First-principles data

optB88-vdW//rev-vdW-DF2 predicts that the reaction Pt(CH3)2(cod)* + O* → Pt(CH2)(CH3)(cod)* + OH* on Pt(111) (cod: 1,5-cyclooctadiene) (remark: the same calculation in rev-vdW-DF2 missed its lab check; a lower path, on which other bonds change too, may exist; a much lower path may exist) has a transition-state energy relative to the separately adsorbed reactants of 1.61 eV.
r²SCAN+rVV10//rev-vdW-DF2 gives the reaction Ir(acac)(CO)2* + O* → Ir(acac)(CO)* + CO2* on Ir(211) precovered with 7.7 O per nm² (1.82 nm² cell, acac: acetylacetonate) (remark: the same calculation in rev-vdW-DF2 missed its lab check on clean surfaces' barriers; an adsorbed state may be short-lived; it may split as it lands; the path may rise further; only an estimate, as no saddle converged) a transition-state energy relative to the separately adsorbed reactants of 0.91 eV.
rev-vdW-DF2 gives the reaction MoCp(CO)2(NO)* + O* → MoCp(CO)(NO)* + CO2* on Mo(110) precovered with 4.6 O per nm² (in-plane cell area 1.75 nm²) (remark: this method missed its lab check on clean surfaces' barriers; the barrier may be too high, as the path starts above the reactants' lowest state) a transition-state energy relative to the separately adsorbed reactants of 3.13 eV.
rev-vdW-DF2 gives the reaction Ru(dmpd)2* + O* → Ru(dmpd)* + CH3C(CH2)CHC(CH3)CH2O* on Ru(0001) precovered with 5.0 O per nm² (1.59 nm² cell, dmpd: 2,4-dimethylpentadienyl) (remark: this method missed its lab check on clean surfaces' barriers; the barrier may be far too high, as the path may not begin at the reactant's lowest pose; the path may rise further; only an estimate, as no saddle converged) a transition-state energy relative to the separately adsorbed reactants of 1.08 eV.
rev-vdW-DF2 predicts that the reaction AlCl2* + NiCl2* → AlCl3* + NiCl* on Al-terminated Ni2Al3(10-11) (remark: this method missed its lab check; the path may rise further; only an estimate, as no saddle converged) has a transition-state energy relative to the separately adsorbed reactants of 0.50 eV.
r²SCAN+rVV10//rev-vdW-DF2 predicts that the reaction Rh(acac)(cod)* + O* → Rh(cyclo[CCH2CH2CHCHCH2CH2CH])(acac)* + OH* on Rh(211) (acac: acetylacetonate, cod: 1,5-cyclooctadiene) (remark: the same calculation in rev-vdW-DF2 missed its lab check; the slab's lower magnetic state isn't used) has a transition-state energy relative to the separately adsorbed reactants of 1.35 eV.
RPBE//rev-vdW-DF2 gives MoCl5* + SiI3* → MoCl4* + SiClI3* on Mo/Si-terminated t-MoSi2(110) a transition-state energy relative to the separately adsorbed reactants of 1.06 eV.
RPBE//rev-vdW-DF2 gives adsorbed Si3H8 reacting with adsorbed Br to give adsorbed SiH3SiH2SiH2 plus adsorbed HBr on the Si-terminated (110) surface of Mo3Si precovered with 7.4 Br per nm² (in-plane cell area 1.35 nm²) (remark: it may split as it lands; the barrier may be too high, as the path starts above the reactants' lowest state; the layer rearranges into a higher form than its reference, and a lower one may exist) a transition-state energy relative to the separately adsorbed reactants of 3.19 eV.